Within r2SCAN+rVV10, a surface Ga atom (bonded to 4 O, and to F of the adsorbate; 1.9 Å below the adsorbate-free surface's top heavy atom) beside reacted HF (split into F (on Ga) and H2O (with OH from the slab, with no bond to the surface)) on OH-covered β-Ga2O3(010) (terminal hydroxyl density 5.8 nm⁻², bridging hydroxyl density 5.8 nm⁻²) (surface coverage 0.73 nm⁻²) (remark: other products may be lower) is found to have a length of the shortest gallium–oxygen bond of 1.86 Å, a maximum Ga–O bond length of 2.09 Å and a gallium–fluorine bond distance to the adsorbate of 1.83 Å.